DFT results

VPt3 (Pmmn, #59)
functional: GGA-PBEsol
density of states within about 0.4 eV of the Fermi level: 0.892 states/eV per atom

Ir3PtCu4 (C2/m, #12), Ag substitutional on Ir (next to 8 Cu, 2 Ir and 2 Pt), 16.7% Ag doping
functional: HISS
density of states within about 0.4 eV of the Fermi level: 0.454 states/eV per atom

Mg2Pt6B (P4/mmm, #123), neutral O interstitial, 36-site supercell
functional: SCAN+rVV10
density of states within about 0.4 eV of the Fermi level: 0.542 states/eV per atom

Y8NSe3S3 (R-3m, #166), neutral Se vacancy defect, 30-site supercell
functional: HSE
density of states within about 0.4 eV of the Fermi level: 0.319 states/eV per atom

Sn8Ge7Si (P1), Pb substituting for Sn (site 3 of 8), 1 in 16
functional: r²SCAN
density of states within about 0.4 eV of the Fermi level: 0.103 states/eV per atom

MgScIrPt (P4mm, #99), neutral Mg vacancy defect, 32-site supercell
functional: GGA-PBEsol
density of states within about 0.4 eV of the Fermi level: 0.285 states/eV per atom

YPt4GaAl2 (R-3m)
functional: SCAN+rVV10
density of states within about 0.4 eV of the Fermi level: 0.220 states/eV per atom

TaRhP (P31m, #157)
functional: HSE
remark: doubtful: the average over energy may be far from the value at the Fermi level itself, and can even change the other way
density of states within about 0.4 eV of the Fermi level: 0.380 states/eV per atom

Ta6W5Ru (Immm, #71), neutral W vacancy defect (site 1 of 3), 24-site supercell
functional: SOGGA
density of states within about 0.4 eV of the Fermi level: 0.682 states/eV per atom

SrMg6Al2 (P4/mmm, #123), neutral Al vacancy defect, 72-site supercell
functional: GGA-PBEsol
density of states within about 0.4 eV of the Fermi level: 0.461 states/eV per atom

cubic palladium diselenide, Mo substitutional on Pd, substituted fraction x = 1/8
functional: GGA-PBEsol
density of states within about 0.4 eV of the Fermi level: 0.573 states/eV per atom

Ge2BiGaTe5 (R3m, #160)
functional: r²SCAN
density of states within about 0.4 eV of the Fermi level: 0.310 states/eV per atom

Ti2IrRhCo2Al2 (P-4m2, #115), Cu substitutional on Co (site 1 of 2), substituted fraction x = 1/8
functional: GGA-PBEsol
density of states within about 0.4 eV of the Fermi level: 0.543 states/eV per atom
spin polarisation near the Fermi level: 24.53 %
net spin moment of the cell: 5.854 μB
largest spin moment on one atom: 0.934 μB

PdIn (Pm-3m, #221), Pt substitutional on Pd, substituted fraction x = 1/16
functional: r²SCAN
density of states within about 0.4 eV of the Fermi level: 0.323 states/eV per atom

Cr4NiGaS8 (I-4m2, #119), neutral S vacancy defect (next to 3 Cr and 1 Ga), 28-site supercell
functional: r²SCAN
remark: doubtful: the cells may be in different spin or electronic states, so their differences needn't come from the stated change
density of states within about 0.4 eV of the Fermi level: 0.180 states/eV per atom
spin polarisation near the Fermi level: -41.23 %

Mg2RhBiO6 (R3, #146), neutral interstitial Mg, 40-site supercell
functional: GGA-PBEsol
density of states within about 0.4 eV of the Fermi level: 0.298 states/eV per atom